DFT results

| formula | symmetry | functional | remark | E_mix (ref. SrMgAg2Si2 and SrMgZn2Si2, both P-3m1) [meV/atom] |
|---|---|---|---|---|
| Ag3ZnMg2Sr2Si4 | Cm | DFT (r2SCAN) | doubtful: it includes the strain energy of another functional's geometry | 4.120 |